r2SCAN+D3(BJ) gives the (11-20) facet of Ti₃VCN₃ (space group No. 160) (5.9 Å thin film) a DOS within ~0.2 eV of EF of 0.556 states/eV per atom.
DFT-r2SCAN gives a (001) surface slab of CaInF₆ (about 13 Å thick, with chlorine in place of the outermost fluorine) a DOS within ~0.2 eV of EF of 1.984 states/eV per atom.
DFT (LDA) predicts that the (10-10) facet of HfPtAl (space group No. 189) (12.3 Å thin film) has a DOS within ~0.2 eV of EF of 0.544 states/eV per atom.
r2SCAN+rVV10 predicts that the (110) facet of MnRhNiGa (space group No. 216) (8.3 Å thin film) has a DOS within ~0.2 eV of EF of 0.537 states/eV per atom, a spin polarisation near the Fermi level of -2.17 % and a largest single-site spin moment (m_max) of 4.166 μ_B.
DFT-r2SCAN gives the (100) surface of Hf3CoGe2 (space group Pnma) (5.3 Å film) a DOS within ~0.2 eV of EF of 0.760 states/eV per atom.
DFT-PBEsol predicts that the (100) surface of NbVB (space group I4/mmm) (9.9 Å film) has a DOS within ~0.2 eV of EF of 0.681 states/eV per atom.
AM05 gives the (0001) facet of VPt₃ (space group No. 194) (4.5 Å thin film) a DOS within ~0.2 eV of EF of 1.030 states/eV per atom, a spin polarisation near the Fermi level of 21.75 % and a largest single-site spin moment (m_max) of 0.293 μ_B.
DFT-PBEsol gives the (110) facet of Mn₂ZnGa (space group No. 225) (4.1 Å thin film) a DOS within ~0.2 eV of EF of 1.033 states/eV per atom and a largest single-site spin moment (m_max) of 3.040 μ_B.
DFT-r2SCAN predicts that the (110) facet of TiCo₂Sn (space group No. 123) (6.5 Å thin film) has a DOS within ~0.2 eV of EF of 0.620 states/eV per atom, a spin polarisation near the Fermi level of 0.66 % and a largest single-site spin moment (m_max) of 1.201 μ_B.
DFT (LDA) gives an atomically thin sheet of SbSe (space group No. 12) (3L) a DOS within ~0.2 eV of EF of 0.110 states/eV per atom.
DFT-r2SCAN predicts that the (100) facet of CoNi₄Si₁₀ (space group No. 87) (8.5 Å thin film) has a DOS within ~0.2 eV of EF of 0.311 states/eV per atom.
DFT-r2SCAN predicts that the (110) facet of MgSc₂Zn (space group No. 123) (9.4 Å thin film) has a DOS within ~0.2 eV of EF of 1.245 states/eV per atom.
mBEEF gives the (110) surface of ScCoPdAl (space group F-43m) (6.5 Å film) a DOS within ~0.2 eV of EF of 0.537 states/eV per atom, a spin polarisation near the Fermi level of 6.36 % and a largest single-site spin moment (m_max) of 1.482 μ_B.
DFT-HSE06 gives the (010) facet of Ba₆Mg₂In (space group No. 69) (14.9 Å thin film) a DOS within ~0.2 eV of EF of 0.782 states/eV per atom.
DFT (LDA) gives RhSn₂ (space group No. 140) a DOS within ~0.2 eV of EF of 0.403 states/eV per atom.
r2SCAN+D4 predicts that Ca₂GaSi (space group No. 38) has a DOS within ~0.2 eV of EF of 0.289 states/eV per atom and an average Fermi velocity of 4.560 10⁵ m/s.
DFT-r2SCAN gives a (100) surface slab of Y₅P₄S (parent-cubic {310} orientation, thickness of about 9 Å, with replacement of the outermost yttrium by indium) a DOS within ~0.2 eV of EF of 0.213 states/eV per atom.
r2SCAN+SOC predicts that the (110) surface of VCrFe2 (space group F-43m) (4.0 Å film) (remark: doubtful) has a DOS within ~0.2 eV of EF of 0.887 states/eV per atom, a largest single-site spin moment (m_max) of 2.419 μ_B and a magnitude of the largest atomic orbital magnetic moment of 0.040 μ_B.
DFT (LDA) gives Pt4AuCu (space group P4/mmm) a DOS within ~0.2 eV of EF of 1.263 states/eV per atom.
DFT-r2SCAN gives the (101) facet of Mg₂Pt₄Pd₂B (space group No. 139) (4.6 Å thin film) a DOS within ~0.2 eV of EF of 0.660 states/eV per atom.
DFT-HSE06 predicts that the (10-10) facet of Hf₆Sb₂As (space group No. 189) (6.5 Å thin film) has a DOS within ~0.2 eV of EF of 0.426 states/eV per atom.
TASK gives the (001) surface of V2Pd5 (space group C2/c) (10.4 Å film) a DOS within ~0.2 eV of EF of 0.802 states/eV per atom, a spin polarisation near the Fermi level of 49.22 % and a largest single-site spin moment (m_max) of 2.341 μ_B.
DFT-HSE06 predicts that FePd3Cu (space group Cmcm) has a DOS within ~0.2 eV of EF of 0.299 states/eV per atom, a spin polarisation near the Fermi level of -30.95 % and a largest single-site spin moment (m_max) of 3.791 μ_B.
vdW-DF2 gives Ba₂As (space group No. 225) a DOS within ~0.2 eV of EF of 1.798 states/eV per atom and an average Fermi velocity of 2.482 10⁵ m/s.
r2SCAN+rVV10 predicts that L21 HfNi₂Sn has a DOS within ~0.2 eV of EF of 0.490 states/eV per atom and an average Fermi velocity of 4.208 10⁵ m/s.
DFT-PBEsol predicts that a (110) surface slab of Nb₈Pt (about 14 Å thick, with tantalum in place of the outermost niobium) has a DOS within ~0.2 eV of EF of 0.948 states/eV per atom.
WC+SOC gives AuAg4 (space group I4/m) a DOS within ~0.2 eV of EF of 0.267 states/eV per atom.
DFT-PBEsol gives the (10-11) surface of Ta2NbIn2Se6 (space group R32) (15.2 Å film) a DOS within ~0.2 eV of EF of 0.298 states/eV per atom.
MS-B86bl gives the (110) facet of MgLa₂Y (space group No. 99) (5.2 Å thin film) a DOS within ~0.2 eV of EF of 1.516 states/eV per atom.
MS-PBEl gives the (0001) surface of Pt2AgTe3 (space group P-3m1) (10.3 Å film) a DOS within ~0.2 eV of EF of 0.237 states/eV per atom.
optPBE-vdW gives the (110) facet of Ir₄Al (space group No. 87) (8.5 Å thin film) a DOS within ~0.2 eV of EF of 0.788 states/eV per atom.
DFT-HSE06 gives the (110) facet of AgCu₂GaS₄ (space group No. 31) (9.7 Å thin film) a DOS within ~0.2 eV of EF of 0.426 states/eV per atom.